| Compound | Space group | Case | Method | Result |
|---|---|---|---|---|
| Sr3Ni2O6 | R-3c | neutral Ni vacancy, 6a position, fractional coordinates 0, 0, 0.25, nickel-rich environment | r2SCAN+U | formation energy 4.50 eV |
| cubic Y2O3 | Ia-3 | Zr on Y's site | r²SCAN | (1+/0) charge transition level above the VBM 4.32 eV; (0/1-) charge transition level above the VBM 4.61 eV |